crystal & space group & case & method & remark & surface formation energy [J m⁻²] \\
\hline
FeCoGaSi & F-43m & (110) surface, 5.9 Å film & DFT-HSE06 & doubtful: it includes the strain energy of another functional's geometry & 1.88 \\
CeCu2In & Fm-3m & (110) surface, 4.7 Å film & DFT-PBEsol & - & 1.29 \\
(101) La$_5$In$_3$ surface & #140 & 5.5 Å thick film & DFT-PBEsol & - & 0.86 \\
Ir3CuAl4 & P4/mmm & (110) surface, 8.4 Å film & MACE-MPA-0 (machine-learned potential) & - & 1.62 \\
(001) Ba$_2$Ag$_2$S$_2$Se surface & #12 & 17.8 Å thick film & BLYP & doubtful: it includes the strain energy of another functional's geometry & 0.21 \\
(110) MnPd$_4$ surface & #87 & 4.3 Å thick film & DFT-r2SCAN & not the ground state & 1.87 \\
(11$\bar{2}$0) Zr$_3$N$_2$ surface & #160 & 4.8 Å thick film & PET-OMat-S (machine-learned potential) & - & 1.89 \\
BaNb$_2$O$_6$ (barium metaniobate) & #55 & (100) slab, 12.1 Å thick film & r2SCAN+D3(BJ)-ATM & - & 0.89 \\
PbSn2Se2Te & P3m1 & (11-20) surface, 8.6 Å film & MS-B86bl & doubtful: it includes the strain energy of another functional's geometry & 0.16 \\
PtNi2Cu3 & R-3m & (0001) surface, 12.5 Å film & EAM (force field) & - & 2.05 \\
(10$\bar{1}$1) Hf$_2$CN$_4$ surface & #164 & 11.3 Å thick film & rMS-RPBEl & doubtful: it includes the strain energy of another functional's geometry & 0.79 \\
(010) ordered NiGe$_{0.5}$Si$_{0.5}$ surface & #26 & 5.6 Å thick film & DFT (LDA) & doubtful: it includes the strain energy of another functional's geometry & 2.48 \\
(100) CaMg$_5$La$_2$ surface & #139 & 9.9 Å thick film & DFT-HSE06 & doubtful: it includes the strain energy of another functional's geometry & 0.71 \\
(010) Ti$_2$Te$_3$ surface & #12 & 3.7 Å thick film & DFT-HSE06 & doubtful: it includes the strain energy of another functional's geometry & 0.35 \\
(101) Y$_4$Sc$_3$ surface & #139 & 13.6 Å thick film & DFT-HSE06 & doubtful: it includes the strain energy of another functional's geometry & 1.04 \\
Fe2Pt2PdNi & Cm & (010) surface, 3.8 Å film & EAM (force field) & - & 2.36 \\